Computed values

Q: What does DFT (PBEsol) give for Ga substituting for Ge in thortveitite-type In2Ge2O7 (space group C2/m) (1 in 6)?
A: The cell length a is 6.558 Å, the unit cell dimension b is 8.955 Å, the unit-cell parameter c is 4.993 Å, the average distance from the dopant site to its 4 nearest neighbors is 1.835 Å and the change in cell volume per atom is 0.565 %.

Q: What does DFT (PBEsol) give for ordered Al0.5Ga1.5O3 (space group R3)?
A: The cell length a is 4.948 Å and the unit-cell parameter c is 13.34 Å.

Task: estimate the PBE+D3(BJ) result for ordered Mg0.5Zn0.5Br2 (space group P2/m).
Answer: cell length a 6.243 Å, unit cell dimension b 3.776 Å, unit-cell parameter c 6.545 Å, density ρ 4.405 g/cm^3, average nearest-neighbor distance ⟨d_NN⟩ 2.638 Å and angle β between the conventional lattice vectors a and c 90.09 deg

Q: What does DFT (PBE) give for substitutional Cd on the Na site in Mo3NaS3 (space group P6_3/m) (1 in 4)?
A: The cell length a is 8.531 Å, the unit-cell parameter c is 4.448 Å, the average distance from the dopant site to its 12 nearest neighbors is 3.368 Å and the change in cell volume per atom is 0.566 %.

Q: What does DFT (PBEsol) give for Pb substituting for Tl in TlCl (space group Cmcm) (under -0.5% of biaxial strain in the (100) plane, 12.5% Pb)?
A: The cell length a is 4.192 Å, the unit cell dimension b is 11.82 Å, the unit-cell parameter c is 4.640 Å, the average distance from the dopant site to its 9 nearest neighbors is 3.200 Å and the change in cell volume per atom is -0.505 %.

Q: What does r2SCAN meta-GGA give for substitutional Sr on the Ba site in BiAgBa (space group P6_3/mmc) (1 in 8)?
A: The cell length a is 4.974 Å, the unit-cell parameter c is 9.278 Å, the average distance from the dopant site to its 12 nearest neighbors is 3.658 Å and the change in cell volume per atom is -1.185 %.

Task: estimate the DFT (PBE) result for N substituting for O (site 1 of 2) in BaSrZr2O6 (space group I-42m) (8.33% N).
Answer: cell length a 5.886 Å, unit-cell parameter c 8.563 Å, average distance from the dopant site to its 2 nearest neighbors 2.171 Å and change in cell volume per atom 0.895 %

Q: What does DFT (PBEsol) give for NiAs-type CrTe?
A: The cell length a is 4.037 Å, the unit-cell parameter c is 5.929 Å, the density ρ is 7.128 g/cm^3, the average nearest-neighbor distance ⟨d_NN⟩ is 2.762 Å and the shortest interatomic contact is 2.762 Å.
Measurements on it find a = 3.998, c = 6.254 Å (NiAs type).